Simulation summary

r2SCAN+U+rVV10 gives Cs2GaTiI6 [Immm] a net magnetic moment of 0.00 μB per atom.
r2SCAN meta-GGA predicts that Y8GaSn2 [C2/m] has a net magnetic moment of 0.05 μB per atom.